First-principles data

| Formula | Symmetry | System | Functional | Remark | Result |
|---|---|---|---|---|---|
| monoclinic sodium hydroselenide | No. 12 | - | rev-vdW-DF2 | doubtful | directional harmonic mean hole mass ⟨1/m_h*⟩⁻¹ 1.264 m_0 |
| trigonal ordered Hg₀.₂₅Zn₀.₇₅S | No. 156 | (0001) plane strained biaxially by -2% | GLLB-SC | - | directional harmonic mean hole mass ⟨1/m_h*⟩⁻¹ 0.547 m_0 |
| orthorhombic Ga₂BN₃ | No. 44 | at a pressure of 2.5 GPa | PBEsol | - | directional harmonic mean hole mass ⟨1/m_h*⟩⁻¹ 0.493 m_0 |
| rhombohedral Rb₂KCu₃As₂ | No. 166 | - | r2SCAN+D3(BJ) | - | directional harmonic mean hole mass ⟨1/m_h*⟩⁻¹ 1.099 m_0 |
| orthorhombic BiMoN₃ | No. 40 | ε_[100] = -1%, uniaxial | PBEsol | - | directional harmonic mean hole mass ⟨1/m_h*⟩⁻¹ 0.434 m_0; strain energy E_s 0.995 meV atom⁻¹; stress along the uniaxial loading direction (positive for tension) -2.026 GPa |
| rhombohedral In₆WO₁₂ | No. 148 | (10-10) plane strained biaxially by +1.6% | PBEsol | doubtful | directional harmonic mean hole mass ⟨1/m_h*⟩⁻¹ 6.151 m_0 |
| tetragonal Pb₄MgSeTe₄ | No. 139 | - | r²SCAN | doubtful | directional harmonic mean hole mass ⟨1/m_h*⟩⁻¹ 0.169 m_0 |
| R-phase bismuth iron oxide | - | (11-20) plane strained biaxially by -2% | r²SCAN | doubtful | directional harmonic mean hole mass ⟨1/m_h*⟩⁻¹ 1.393 m_0 |
| oxide argyrodite Li₆PO₅Br | - | (001) plane strained biaxially by +1% | PBEsol | doubtful | directional harmonic mean hole mass ⟨1/m_h*⟩⁻¹ 2.438 m_0 |
| monoclinic CF₂OS | No. 14 | - | r2SCAN+D3(BJ) | doubtful | directional harmonic mean hole mass ⟨1/m_h*⟩⁻¹ 3.462 m_0 |
| CaSbSe3 | R-3 | on the lattice of CaSbS3 | rev-vdW-DF2 | - | directional harmonic mean hole mass ⟨1/m_h*⟩⁻¹ 0.922 m_0 |
| orthorhombic Cs₄Ag₂PAs | No. 38 | - | r²SCAN | - | directional harmonic mean hole mass ⟨1/m_h*⟩⁻¹ 1.167 m_0 |
| monoclinic CuAl₂S₃I | No. 8 | - | LDA | doubtful | directional harmonic mean hole mass ⟨1/m_h*⟩⁻¹ 1.052 m_0 |
| rhombohedral MgCdZn₂S₄ | No. 160 | (0001) plane strained biaxially by -1.5% | r²SCAN | - | directional harmonic mean hole mass ⟨1/m_h*⟩⁻¹ 0.593 m_0; strain energy E_s 3.926 meV atom⁻¹; avg. in-plane stress (+ = tension) -1.846 GPa |
| trigonal CsKTeSe | No. 156 | ε_[11-20] = +2.4%, uniaxial | mTASK | - | directional harmonic mean hole mass ⟨1/m_h*⟩⁻¹ 2.755 m_0 |
| GaAl2Te3 | C2/m | - | r2SCAN+D3(BJ) | - | directional harmonic mean hole mass ⟨1/m_h*⟩⁻¹ 0.477 m_0 |